Computed values

The V$_\text{Zr}^{0}$ defect in ZrGeO$_4$ in I4$_1$/a (24-atom cell) was studied in DFT-PBE (remark: doubtful), where its total magnetization of the cell equals 4 μ_B and its largest atomic spin magnetic moment equals 0.444 μ_B.
The O$_\text{i}^{0}$ defect in ordered Sn$_{0.25}$Si$_{0.75}$O$_2$ in Cmmm (24-atom cell, from the pure elements) was studied in DFT-PBEsol, where its ΔE$_f$ equals 2.62 eV.